Computed values

At the hybrid DFT (HSE06) level, the F dopant at the O site of amorphous In-Ga-O with cation ratio In:Ga = 1:1 (Ga–O bond distances of 1.85, 1.88 and 2.04 Å at this oxygen site before the defect is introduced) (remark: a learned potential made the glass; not checked against measurements; one site in one model; includes a lasting rearrangement of the glass) shows a Fermi level, counted upwards from the conduction band minimum, at which the ion takes two electrons and parts into a neutral O vacancy and a distant ion (charge +1) of 0.94 eV.
According to hybrid DFT (HSE06), F on O's site in amorphous InGaZnO4 (at an O site originally bonded to Ga at 1.85 Å, Ga at 1.86 Å, Zn at 2.11 Å) (remark: a learned potential made the glass; not checked against measurements; one site in one model) has a Fermi level, counted upwards from the conduction band minimum, at which the ion takes two electrons and parts into a neutral O vacancy and a distant ion (charge +1) of 0.51 eV.
At the DFT (r2SCAN) level, the F dopant at the O site of amorphous In-Zn-O with cation ratio In:Zn = 1:1 (at an O site with original bond lengths of 1.86 and 1.88 Å (Zn–O) and 2.07 Å (In–O)) (remark: a learned potential made the glass; not checked against measurements; one site in one model) shows a Fermi level, counted upwards from the conduction band minimum, at which the ion takes two electrons and parts into a neutral O vacancy and a distant ion (charge +1) of 0.67 eV.
According to HSE06 (relaxed in HSE06), F_O in amorphous In-Ga-Zn-O (In:Ga:Zn = 1:2:1) (per-site values, averaged) (remark: a learned potential made the glass; not checked against measurements; the sites that gave a value needn't be typical) has a Fermi level, counted upwards from the conduction band minimum, at which the ion takes two electrons and parts into a neutral O vacancy and a distant ion (charge +1) of 0.47 eV.
At the HISS level, fluorine incorporated in place of oxygen in the amorphous Ga$_{2}$O$_{3}$ network (per-site values, averaged) (remark: a learned potential made the glass; not checked against measurements) shows a Fermi level, counted upwards from the conduction band minimum, at which the ion takes two electrons and parts into a neutral O vacancy and a distant ion (charge +1) of -0.46 eV.
At the hybrid DFT (HSE06) level, Cl on O's site in amorphous In-Ga-Zn oxide (In:Ga:Zn = 1:3:6) (at an O site originally bonded to Ga at 1.85 Å, Zn at 1.96 Å, Zn at 2.05 Å, In at 2.63 Å) (remark: a learned potential made the glass; not checked against measurements; one site in one model) shows a Fermi level, counted upwards from the conduction band minimum, at which the ion takes two electrons and parts into a neutral O vacancy and a distant ion (charge +1) of 0.46 eV.
At the hybrid DFT (HSE06) level, F on O's site in amorphous In-Ga-Zn oxide (In:Ga:Zn = 2:1:1) (at an O site originally bonded to Ga at 1.83 Å, Ga at 1.88 Å, In at 2.12 Å) (remark: a learned potential made the glass; not checked against measurements; one site in one model) shows a Fermi level, counted upwards from the conduction band minimum, at which the ion takes two electrons and parts into a neutral O vacancy and a distant ion (charge +1) of 0.63 eV.
At the HISS level, the F dopant at the O site of amorphous In-Ga-O with cation ratio In:Ga = 3:1 (site: O, original coordination: 4 In (2.13, 2.21, 2.31, 2.64 Å)) (remark: a learned potential made the glass; not checked against measurements; one site in one model) shows a Fermi level, counted upwards from the conduction band minimum, at which the ion takes two electrons and parts into a neutral O vacancy and a distant ion (charge +1) of 1.23 eV.